Calculated properties

AgCs2Br2F2 (Cmce) by HSE06 hybrid DFT → largest sphere-integrated Ag moment magnitude 0.46 μ_B, largest sphere-integrated Br moment magnitude 0.12 μ_B, largest sphere-integrated F moment magnitude 0.11 μ_B
UBC (Cmcm) by r2SCAN meta-GGA → average Bader charge of U 1.86 e, average Bader charge of B 0.10 e, average Bader charge of C -1.97 e